{"compound": "CsTlAgCl4", "space_group": "No. 63", "method": "r2SCAN+rVV10", "interband contribution to ε2 at 0.5 eV": 15, "interband contribution to ε2 at 0.75 eV": 4.9, "interband contribution to ε2 at 1 eV": 1.7, "interband contribution to ε2 at 1.25 eV": 2.2, "interband contribution to ε2 at 1.5 eV": 1.4, "interband contribution to ε2 at 2 eV": 1.8}